First-principles data

[PET-OMAD-S (machine-learned potential)] Tl2YBiS4 in P2/m: formation enthalpy = -1.0 eV per atom